First-principles data

* CuBe2 (Fd-3m), (211) surface: r2SCAN vacuum work function 4.82 eV
* Ba3 Bi6 Ca1 Mg5 (P31m, No. 157), wavelength: 980, thickness: 1000, diameter: 20, bias: 1, gap: HSE06, bands: hse06: HSE06, with r2SCAN's spin-orbit correction computed band gap energy Eg of the photodiode material 0.61 eV
* Mg4 N3 Zr1 (R3̄m, No. 166): r2SCAN ΔR between polarizations at 633 nm 20 points, average interband ε2 from 800 to 2500 nm 12.7, mean absorption cross section per unit volume of a small sphere in water at wavelengths from 700 to 1350 nm 14.1 μm² per μm³, mean absorption cross section per unit volume of a small sphere in water at wavelengths from 400 to 700 nm 20.2 μm² per μm³
* N2 O3 Ti3 (Cmcm, No. 63): r2SCAN, quasi-harmonic to first order average linear CTE at 300 K (r2SCAN) 6.3 ppm/°C, r²SCAN mean coefficient of linear thermal expansion (CLTE) between 300 and 1000 K 7.7 ppm/°C, mode-averaged Grüneisen parameter at 300 K calculated with the r²SCAN functional 1.37, (∂P/∂T)_V at 300 K (r2SCAN) 3.58 MPa/K
* B1 C4 P1 Si4 (R3m, No. 160), temperature: 300, grain: 20: r2SCAN+rVV10 c-axis κ_lat at 300 K from first-principles Boltzmann transport (r²SCAN) 233.97 W m-1 K-1
* Ge5Te2 (P-4m2): rev-vdW-DF2 formation energy 0.04 eV/atom
* Re2C (P63/mmc), (20-21) surface: r2SCAN surface formation energy 3.86 J/m2
* B4 Cr1 Nd1 (221) surface (Cmmm, No. 65): r2SCAN surface formation energy 2.32 J/m2